Computed values

YCuMgSe3 [P21/m] by r2SCAN with spin–orbit coupling -> SOC-induced valence-band spin splitting 0.00 meV, α (VB spin splitting) 0.00 eV Å, conduction-band spin splitting Δc 0.00 meV, spin-splitting strength α in the conduction band 0.00 eV Å
Si [Cmcm] by r2SCAN with spin–orbit coupling -> SOC-induced valence-band spin splitting 0.00 meV, α (VB spin splitting) 0.00 eV Å, conduction-band spin splitting Δc 0.00 meV, spin-splitting strength α in the conduction band 0.00 eV Å
tetragonal tribarium silicate [I4/mcm] by r2SCAN with spin–orbit coupling -> SOC-induced valence-band spin splitting 0.00 meV, α (VB spin splitting) 0.00 eV Å, conduction-band spin splitting Δc 0.00 meV, spin-splitting strength α in the conduction band 0.00 eV Å
orthorhombic LiNaCs₂Se₂ [Ibam] by r2SCAN with spin–orbit coupling -> SOC-induced valence-band spin splitting 0.00 meV, α (VB spin splitting) 0.00 eV Å, conduction-band spin splitting Δc 0.00 meV, spin-splitting strength α in the conduction band 0.00 eV Å